Within r2SCAN meta-GGA, GaNiZn in Amm2 is found to have a NN Ni–Ga separation of 2.43 Å and a NN Ni–Zn separation of 2.43 Å.
Within r2SCAN meta-GGA, AgBaPd₂ in R-3m is found to have a NN Pd–Ag separation of 2.72 Å and a NN Ba–Pd separation of 2.99 Å.